## Ba2ZnAsN (space group P21/m), at 300 K
r2SCAN+rVV10 results
frequency below which heat is carried in 100 nm grains (50%): 53 cm-1
frequency below which heat is carried in 100 nm grains (90%): 136 cm-1

## ordered GeTe0.2Se0.8 (space group C2/m)
r2SCAN results
remark: has imaginary modes; may be too low, without LO-TO splitting
highest phonon frequency: 201 cm-1

## titanium niobium boride (TiNb2B2) (space group P4/mbm)
r2SCAN results
phonon energy below which half of the resistivity at 77 K lies: 25 meV

## lanthanum zinc ruthenium oxide (La2ZnRuO6) (space group R-3)
r2SCAN results
mean on site force constant (La): 156 N/m
mean on site force constant (Zn): 149 N/m
mean on site force constant (Ru): 511 N/m
mean on site force constant (O): 152 N/m